{"compound": "α-cristobalite SiO2(101) with 4.9 F per nm²", "system": "band of the Si-F stretch of F bonded to Si (mixed with the motion of the slab's own bonds; 8 modes per cell), computational cell 1.6 nm² in area", "method": "DFT-PBEsol", "remark": "not checked against measurements", "infrared intensity per cell for polarization perpendicular to the surface [km/mol]": 530}
{"compound": "Si(001)-(2×1):Cl surface", "system": "band of the Ge-Si stretch of Si bonded to three Cl and Ge (mixed with the skeletal bend at Si bonded to three Cl and Ge; symmetric Si-Cl stretch of Cl bonded to Si; one mode per cell) at the reacting site after the step SiCl2(g) + Cl* → SiCl3* (at a surface Ge atom next to Si), computational cell 2.4 nm² in area", "method": "DFT-PBEsol", "remark": "not checked against measurements; the product may have lower forms", "infrared intensity per cell for polarization perpendicular to the surface [km/mol]": 0.4}